DFT results

formula; space group; theory; ΔHf [eV per atom]; measured
KBa2Nb3O10; Cmcm, #63; r2SCAN; -3.04; -
vacancy-ordered double perovskite K2PdCl6; -; r2SCAN; -1.40; formation enthalpy -1188 kJ/mol (298 K)
Sm2CF2; P-3m1, #164; r2SCAN; -2.62; -
MgPtAs; F-43m; PBEsol; -0.59; -
Pt2GaAl2; P-3m1; PBE; -0.85; -
LaCoBe2; R3m, #160; r2SCAN+rVV10; 0.00; -
In2TeSe4; I4/m, #87; r2SCAN+rVV10; -0.49; -
CdI2-type Zn(OH)2; -; r2SCAN+D4; -1.28; Zn(OH)2 (P212121): formation enthalpy -642 kJ/mol (298 K)
Ba2CaTi3O9; Pmm2, #25; r2SCAN; -3.40; -
NiAs-type VTe; P63/mmc, #194; r2SCAN+rVV10; -0.63; -
YNiAl2; Cmcm, #63; r2SCAN; -0.68; -
ScTaO4; I-4m2, #119; r2SCAN; -3.45; -